PBEsol gives a (111)-oriented surface of bcc iron (8.9 Å thick) a work function Φ of 4.1 eV. Experiment gives the (111) surface of Fe (Im-3m) a work function of 4.81 eV (bcc, single crystal, (111) face, photoemission).
PBE predicts that a (11-20)-oriented surface of EuGe2-type calcium disilicide (5.8 Å thick) has a work function Φ of 4.0 eV.
PBE gives a (100)-oriented surface of WMoC (I-4m2, No. 119) (6.5 Å thick) a work function Φ of 4.4 eV.
LDA gives a (110)-oriented surface of MoGeSi (I4mm, No. 107) (9.1 Å thick) a work function Φ of 4.5 eV.
PW91 predicts that the (11-20) surface of Tl2VCS (P-6m2) (6.8 Å film) (remark: doubtful) has a work function Φ of 3.2 eV.
r2SCAN predicts that a (11-20)-oriented surface of NiAl₆ (R-3m, No. 166) (7.0 Å thick) has a work function Φ of 4.2 eV.
PBEsol gives a (0001)-oriented surface of Co₃Si (P6₃/mmc, No. 194) (5.9 Å thick) a work function Φ of 5.0 eV.
PBEsol gives a (100)-oriented surface of Si₃CGe₂ (I-4m2, No. 119) (7.2 Å thick) a work function Φ of 4.7 eV.